Simulation summary

r2SCAN on r2SCAN+rVV10 geometries gives an F atom (bonded to 2 Al of the surface; one of 2 alike) of the adsorbed product of the step WF5* → WF4* + F* (earlier: WF6 dissociates at its bond to F) on bare Al(111) slab (0.91 nm⁻² coverage) (remark: not fully relaxed in its magnetic state; may be in another magnetic state; the product may have lower forms) a Bader charge of F (ground state) of -0.97 e, a Bader charge of F (with the core hole, counting its charge) of -0.17 e, an adsorbate's gain of Bader electrons with the core hole (which overstates the charge transfer) of 0.29 and a range of the initial-state F 1s shifts over the like atoms (highest less lowest) of 0.26 eV.

r2SCAN+rVV10 gives a surface Ti atom (bonded to 5 O, and to O of the adsorbate; 1.5 Å below the adsorbate-free surface's top heavy atom) beside the adsorbed product of the step O-Ti(OtBu)3* + H2O → O-Ti(OH)(OtBu)2* + tBuOH (earlier: Ti(OtBu)4 binds at O-H and loses OtBu as tBuOH) on hydroxylated anatase TiO2(001) surface (4.7 terminal OH/nm²) (0.78 nm⁻² coverage) (remark: the real surface's full reconstruction is left out; the product may have lower forms) a shortest bond length Ti-O of 1.82 Å, a longest bond length Ti-O of 2.04 Å and a bond length Ti-O (to the adsorbate) of 2.01 Å.

r2SCAN+rVV10 on rev-vdW-DF2 geometries gives an ordered monolayer of the sulfonic acid C12H26O3S (R-SO3H → RSO3* + H*, R = dodecyl, H* on a surface anion) on bare AlN(10-10) (4.32 molecules per nm², 2 per cell) (remark: not checked against measurements) a reaction energy per molecule (from the uncoated surface and the gas, negative if favourable) of -5.55 eV.

ωB97M-V/SMD//B3LYP-D4 predicts that the first transition state in the aqueous cleavage of the Si-N bond of Si(NH2)(OH)2-NH2 (a cluster model of silicon nitride) by two HF (3 further explicit waters, etchant at 1 mol/L, its parts already together, associative path; at this point: Si-F forms) has a Si-N Wiberg bond order (bond to the leaving group) of 0.54, an intrinsic atomic orbital charge on the central Si of 1.86 e, an intrinsic atomic orbital charge on the leaving N of -0.79 e and a Si-F Wiberg bond order (forming bond) of 0.13.